Calculated properties

According to r2SCAN+rVV10//rev-vdW-DF2, the reaction SiCl2* → SiCl* + Cl* on Si-terminated Mo3Si(110) precovered with 14.8 N per nm² (1.35 nm² cell) (remark: the same calculation in rev-vdW-DF2 missed its lab check on clean surfaces' barriers; the surface itself rearranges; the layer has a lower arrangement that the search missed; may include a further rebuilding of the surface) has an activation barrier from the adsorbed reactant of 0.80 eV.
According to HSE06 on r2SCAN geometries, an In atom (bonded to 5 O; 3.99 Å from the defect) at an O vacancy (charge +2; the missing O was bonded to 1 In and 3 Zn; nearest metals Zn at 1.9 Å, Zn at 2.4 Å, Zn at 2.4 Å, In at 2.6 Å and Zn at 3.1 Å) in amorphous indium gallium zinc oxide with an atomic ratio of In:Ga:Zn = 2:1:2 (remark: such values missed their lab check, which had only other elements; a learned potential made the glass) has a quadrupole coupling C_Q of ¹¹⁵In of 394 MHz.
At the DFT (r2SCAN) level, an O atom (bonded to 4 Zn; 1.91 Å from the defect) at interstitial H (charge +1; as a hydroxyl; nearest metals Zn at 2.4 Å, Zn at 2.5 Å, Zn at 2.6 Å, Zn at 2.8 Å and Zn at 2.8 Å) in amorphous GaZnO_x (Ga/Zn = 1/5) (remark: not checked against measurements; a learned potential made the glass; without the cell's charged background, about 0.2 eV higher per unit of positive charge; with the core hole its sign may differ) shows an initial-state O 1s binding-energy shift (relative to its element's mean in the defect-free film) of -0.02 eV and an initial-state O 1s binding-energy shift (relative to the same atom without the defect) of 0.15 eV.
At the r2SCAN ΔSCF level, the $\mathrm{Sr_{Hf}}$–$\mathrm{Zr_{Hf}}$ center in monoclinic HfO$_{2}$ (charge -2, atom: Zr with 7 O at 1.94 to 2.29 Å, part of the defect) (remark: such values missed their lab check, which had only other elements) shows a core-level Zr 3d binding-energy shift (relative to Zr on Hf's site at charge 0) of -0.62 eV, an initial-state part of the Zr 3d shift (relative to Zr on Hf's site at charge 0) of -0.64 eV and a final-state (screening) part of the Zr 3d shift (relative to Zr on Hf's site at charge 0) of 0.02 eV.
According to hybrid DFT (HSE06), N on O's site next to interstitial Li in beta-Ga2O3 (space group C2/m) (charge +1, spin 1/2, on the O site with 3 Ga at a mean 1.87 Å, about C1 symmetry, nucleus: O with 3 Ga at 1.84 to 1.96 Å, 2.69 Å from the atom with the most spin) has a principal ¹⁷O hyperfine value (smallest in size) of -10.9 MHz, a principal ¹⁷O hyperfine value (middle in size) of -10.9 MHz, a principal ¹⁷O hyperfine value (largest in size) of -37.4 MHz and a core-polarization part of the isotropic ¹⁷O hyperfine coupling of 7.14 MHz.
According to binary-encounter-Bethe (BEB) theory on G0W0 levels//ωB97X-D3(BJ), gaseous SiHClBrI (name: bromochloroiodosilane) (remark: not checked against measurements) has a total electron-impact ionization cross section at 12 eV of 0.781 Å², a total electron-impact ionization cross section at 15 eV of 3.36 Å², a total electron-impact ionization cross section at 20 eV of 7.58 Å², a total electron-impact ionization cross section at 30 eV of 12.7 Å², a total electron-impact ionization cross section at 50 eV of 16.0 Å² and a total electron-impact ionization cross section at 70 eV of 16.1 Å².
According to DFT-PBEsol, Y_Nb at the 1/2⟨111⟩ screw dislocation in Nb (space group Im$\bar{3}$m, cubic) (Burgers vector 1/2⟨111⟩, line along ⟨111⟩, one defect per 8.5 Å of line) has a distance from Y to its nearest atom (at the core) of 2.87 Å, a Löwdin charge of Y (at the core) of -0.29 e, a distance of its best site from the core's centre of 1.3 Å and an excess Voronoi volume of its best site in the clean core of 2.8 %.
At the LAK on r2SCAN geometries level, an In atom (neighbours O at 2.15, 2.20, 2.26, 2.32 and 2.38 Å; H at 1.80 Å; nearest metal In at 3.33 Å; 1.8 Å from the defect) at an O vacancy holding one H (charge +1; as H on metal; the missing O was bonded to 4 In; nearest metals In at 2.0 Å, In at 2.4 Å, In at 2.5 Å, In at 2.6 Å and In at 3.4 Å) in amorphous In2O3 (remark: such values missed their lab check, which had only other elements; a learned potential made the glass) shows a quadrupole coupling C_Q of ¹¹⁵In of -327 MHz and a field-gradient asymmetry η of 0.57.
According to LAK on r2SCAN geometries, an In atom (bonded to 5 O at 2.05 to 2.54 Å) in amorphous In-Ga-Zn oxide (In:Ga:Zn = 1:2:1) (defect-free, quenched sample 7) (remark: such values missed their lab check, which had only other elements; a learned potential made the glass) has a quadrupole coupling C_Q of ¹¹⁵In of -329 MHz.
At the HSE06 ΔSCF on r2SCAN+rVV10 geometries level, a Ga atom (in C2H6Ga; bonded to 2 C, and to 2 F of the surface) of reacted GaMe3 (split into C2H6Ga (on Al and F) and CH3 (on Al)) on AlN (0001) face with adsorbed fluorine (F/top-layer Al atomic ratio = 0.75) (coverage 1.00 per nm²) (remark: not checked against measurements; the slab has an unscreened polarization field; other products may be lower) shows a core-level Ga 2p3/2 binding-energy shift (relative to Ga bonded to 3 C in gaseous GaMe3) of 1.32 eV.
According to hybrid DFT (HSE06), the $\mathrm{Al_{Si}}$–$\mathrm{V_{Si}}$ center in 4H-SiC (on the hexagonal site of Si and the quasi-cubic site of Si, net spin 3 μB at charge -2 and 2 μB at charge -3) (remark: the spin is unsure; the pair isn't bound at some charges; such energies were too low in their lab check) has a vertical emission energy if radiative (electron capture at charge -2) of 0.07 eV, a vertical photoionization energy (electron release from charge -3) of 0.77 eV, a vertical emission energy if radiative (hole capture at charge -3) of 2.37 eV and a vertical photoionization energy (hole release from charge -2) of 3.07 eV.
According to r2SCAN ΔSCF on r2SCAN+rVV10 geometries, a surface Cu atom (bonded to 9 Cu, and to Al of the adsorbate; level with the adsorbate-free surface's top heavy atom; one of 2 alike) beside the adsorbed product of the step AlMe2(OiPr) → AlMe(OiPr)* + Me* on bare Cu(111) slab (coverage 1.14 per nm²) (remark: its lab check passed, but had no case like this; the product may have lower forms) has a core-level Cu 2p3/2 binding energy (from the Fermi level, calibrated to one measured line) of 932.95 eV, a core-level Cu 2p3/2 binding-energy shift (relative to the substrate's own line) of 0.14 eV, an initial-state part of the Cu 2p3/2 shift (relative to the substrate's own line) of 0.16 eV and a final-state (screening) part of the Cu 2p3/2 shift (relative to the substrate's own line) of -0.02 eV.
According to r2SCAN+rVV10, the etch step CH3Cl(g) → CH3 (on 3 Co) + Cl (on 3 Co) (CH3Cl breaking its C-Cl bond) on clean Co(0001) slab (0.84 nm² cell) (remark: the saddle covers only a later part of the step; the saddle may be that of another motion) has a Bader charge of the reacting C atom at the transition state of -0.42 e and a Bader charge of the reacting Cl atom at the transition state of -0.57 e.
According to DFT (r2SCAN), a Ga atom (neighbours O at 1.87, 1.88 and 1.90 Å; H at 1.54 Å; nearest metal Zn at 3.08 Å; 1.54 Å from the defect) at an O vacancy holding two H (charge 0; as two H on metals; the missing O was bonded to 2 Ga and 1 Zn; nearest metals Ga at 1.8 Å, Ga at 2.1 Å, Zn at 2.1 Å, Ga at 3.5 Å and Zn at 3.7 Å) in amorphous GaZnO_x (Ga/Zn = 1/1) (remark: such values missed their lab check; a learned potential made the glass) has a quadrupole coupling C_Q of ⁷¹Ga of 32.4 MHz and a field-gradient asymmetry η of 0.85.
At the LAK with a full core hole on r2SCAN geometries level, an O atom (neighbours Ga at 1.81 Å (which has 4 O), Ga at 1.82 Å (4 O), Zn at 2.09 Å (4 O)) in amorphous Ga-Zn oxide (Ga:Zn = 5:1) (defect-free, quenched sample 8, 1 eV broadening, energy scale calibrated to ZnO's measured peak) (remark: such values missed their lab check; a learned potential made the glass) shows an onset of the O K-edge absorption (where the cross-section reaches 0.25 Mb) of 532.43 eV, a centroid of the O K-edge absorption (over 528 to 548 eV) of 538.78 eV, a peak energy of the O K-edge absorption (1st of 2 peaks) of 534.5 eV and a peak energy of the O K-edge absorption (2nd of 2 peaks) of 538.4 eV.
At the r2SCAN+rVV10 level, initially bare Cu2O(111), after adsorbing 4.8 HBr per nm² (1.24 nm² cell) (remark: a rebuilt layer, which a real surface needn't reach) shows a mean Bader charge before the modification (surface Cu bonded to 1 Br of the added atoms) of 0.51 e, a mean Bader charge after the modification (surface Cu bonded to 1 Br of the added atoms) of 0.46 e, a mean length of the intact back bonds to Cu, O before the modification (surface Cu bonded to 1 Br of the added atoms) of 2.425 Å and a mean length of the intact back bonds to Cu, O after the modification (surface Cu bonded to 1 Br of the added atoms) of 2.558 Å.
According to G0W0@ωB97X-D3(BJ)//ωB97X-D3(BJ), gaseous P(NMe2) (name: (dimethylamido)phosphorus) has a binding energy of occupied level 1 (counted from the highest, with levels of like energy grouped) of 7.3 eV, a binding energy of occupied level 2 (counted from the highest, with levels of like energy grouped) of 10.5 eV, a binding energy of occupied level 3 (counted from the highest, with levels of like energy grouped) of 12.3 eV, a binding energy of occupied level 4 (counted from the highest, with levels of like energy grouped) of 13.8 eV, a binding energy of occupied level 5 (counted from the highest, with levels of like energy grouped) of 14.5 eV and a binding energy of occupied level 6 (counted from the highest, with levels of like energy grouped) of 15.1 eV.
According to DFT (r2SCAN), an O atom (bonded to 2 In and 1 Ga; 2.90 Å from the defect) at an O vacancy (charge +2; the missing O was bonded to 3 In; nearest metals In at 2.5 Å, In at 2.6 Å, In at 2.9 Å, Ga at 3.1 Å and In at 3.2 Å) in amorphous InGaO_x (In/Ga = 3/1) (remark: not checked against measurements; a learned potential made the glass; includes a lasting rearrangement of the glass; without the cell's charged background, about 0.2 eV higher per unit of positive charge; with the core hole its sign may differ) has an initial-state O 1s binding-energy shift (relative to its element's mean in the defect-free film) of 0.25 eV and an initial-state O 1s binding-energy shift (relative to the same atom without the defect) of 0.31 eV.
According to RPBE on rescaled r2SCAN geometries, the pair of off-center substitutional O atoms on Ni sites in NiSi (space group Pnma, orthorhombic) (MnP type structure, 96-site supercell, 2.80 Å apart, on lattice sites 3.34 Å apart, sharing 1 host neighbour, each O beside 3 Si) (remark: not checked against measurements; may include binding to the vacancy beside O) has a binding energy (positive if they attract) of -0.374 eV.
At the hybrid DFT (HSE06) level, the $\mathrm{F_{O}}$–$\mathrm{Ge_{Y}}$ center in cubic Y$_{2}$O$_{3}$ (in its lowest form at each charge) (remark: not checked against measurements) shows a relaxation volume (charge -1, Fermi level at the valence band top) of 7.9 Å³ and a relaxation volume (charge -1, Fermi level at the conduction band bottom) of 3.3 Å³.
According to LC-ωPBE-D3(BJ)/SMD//B3LYP-D4, the aqueous oxidation of the Si-Si bond of SiF3-SiH2BH3⁻ (a cluster model of boron-doped silicon) by HO2⁻ (3 further explicit waters, etchant at 1 mol/L, multistep oxidation) (remark: this method missed its lab check; the change with temperature is unreliable; continuum solvation is poor at so high a charge) has a log10 of the Eyring rate per bond in s⁻¹ (80 °C, 1 mol/L of etchant) of 4.4.
At the HSE06 on r2SCAN geometries level, an O atom (bonded to 1 Ga and 3 Zn; to 2 Ga and 3 Zn without the defect; 2.33 Å from the defect) at an O vacancy holding one H (charge +1; as H on metal; the missing O was bonded to 2 Ga and 2 Zn; nearest metals Zn at 1.9 Å, Ga at 1.9 Å, Zn at 2.4 Å, Ga at 2.4 Å and Zn at 3.4 Å) in amorphous GaZnO_x (Ga/Zn = 2/1) (remark: such values missed their lab check; a learned potential made the glass) shows a quadrupole coupling C_Q of ¹⁷O of -3.32 MHz.
At the r2SCAN with semicore states level, an O atom (bonded to 2 In and 2 Zn at 2.00 to 2.23 Å) in amorphous InZnO_x (In/Zn = 2/1) (defect-free, quenched sample 7) (remark: such values missed their lab check; a learned potential made the glass) shows a quadrupole coupling C_Q of ¹⁷O of -2.61 MHz.
According to RPBE//r2SCAN+rVV10, the reaction GeH3Cl(g) → GeH3* + Cl* (dissociative adsorption; GeH3 goes to the Si rest atom and Cl to the Si adatom) at an adatom and the nearest rest atom (bare Si and bare Si) on clean Si(111)-(2×2) adatom reconstruction (1.54 nm² cell) (remark: not checked against measurements) has an adsorption energy before reaction (negative if bound) of 0.09 eV and a reaction energy (from the separated reactants to the product) of -1.82 eV.
At the level of a collision-limit estimate on r2SCAN-D4//PBE0-D3(BJ), the gas-phase reaction [La(NHMe)3]2 → 2 La(NHMe)3 (remark: not checked against measurements) shows a log10 of an upper bound on the high-pressure rate constant in s⁻¹ (200 °C) of -2.3 and a log10 of an upper bound on the high-pressure rate constant in s⁻¹ (300 °C) of 1.4.
At the r2SCAN+rVV10 level, Ge(110):H, one H on each top Ge atom, after substituting Br for 8.8 H per nm² (1.36 nm² cell) (remark: a rebuilt layer, which a real surface needn't reach) shows a number of broken back bonds in the cell of 3.
According to r2SCAN+rVV10, tetragonal (P42/nmc) Hf0.25Zr0.75O2 with Gd on 6.25% of the cation sites and compensating vacancies on 1.56% of the O sites (stress-free, one quasi-random Zr23Hf7Gd2O63 cell) (remark: this method missed its lab check) has a mean static permittivity (at fixed strain) of 41.2, a lowest principal static permittivity (at fixed strain) of 21.4, a middle principal static permittivity (at fixed strain) of 46.8 and a highest principal static permittivity (at fixed strain) of 55.5.
According to ωB97M-V/SMD//B3LYP-D4, Si nitride Si-N bond cleavage by HF$_{2}$⁻ (SiF$_{3}$-N(SiH$_{3}$)$_{2}$ cluster, aqueous phase) (2 further explicit waters, etchant at 1 mol/L, associative path) (remark: this method missed its lab check) has a Gibbs energy of the third intermediate relative to the separated reactants (adduct, 25 °C) of -70.7 kJ/mol, a Gibbs energy of the fourth transition state relative to the separated reactants (Si-N breaks, 25 °C) of -57.0 kJ/mol and a Gibbs energy of the product complex relative to the separated reactants (25 °C) of -77.2 kJ/mol.
At the HSE06//r2SCAN+rVV10 level, the reaction O(surface) + Cl2(g) → 2 Cl(surface) + 1/2 O2(g) on initially bare amorphous Al$_{2}$O$_{3}$ slab with 5.4 O/nm² removed and 2 Cl added in place of each (1.11 nm² cell) (remark: not checked against measurements; a rebuilt layer, which a real surface needn't reach; one patch of a glass that a learned potential made) shows a mean reaction energy (from zero up to this coverage) of -0.01 eV.
According to RPBE ΔSCF on r2SCAN+rVV10 geometries, a C atom (in C12H33HfN4, which has no bond to the surface; bonded to 3 H and C; one of 4 alike) of reacted Hf(NEtMe)4 (turned into C12H33HfN4 (with H from the slab, with no bond to the surface)) on Ru(0001) slab with H adatoms in threefold fcc sites at full monolayer coverage (coverage 0.63 per nm²) (remark: not checked against measurements; other products may be lower; the hole is probably overscreened in this small cell) has a core-level C 1s binding-energy shift (relative to C bonded to 3 H and C in gaseous Hf(NEtMe)4, after adding the adsorbate-free surface's work function) of 0.28 eV.
At the ωB97M-V//r2SCAN+rVV10 level, the reaction Al(NH3)2* + 3 F* → Al vacancy + AlF3(NH3)2(g) at a top Al atom (originally bonded to 5 F) on α-AlF$_{3}$(11$\bar{2}$0) slab (1.39 nm² cell) (remark: not checked against measurements; a state may be metastable) shows a desorption energy of the etch product of 4.87 eV.
According to HSE06 on r2SCAN geometries, a Zn atom (bonded to 4 O; 3.37 Å from the defect) at interstitial H (charge -1; as a hydroxyl; nearest metals Zn at 2.6 Å, In at 2.7 Å, Ga at 2.8 Å, Zn at 2.8 Å and In at 2.8 Å) in amorphous indium gallium zinc oxide with an atomic ratio of In:Ga:Zn = 5:1:6 (remark: such values missed their lab check; a learned potential made the glass; it may ionize in a larger cell; metals trap two of the electrons, and in HSE06 such forms are almost never as stable as charge +1) has a quadrupole coupling C_Q of ⁶⁷Zn of 21.2 MHz.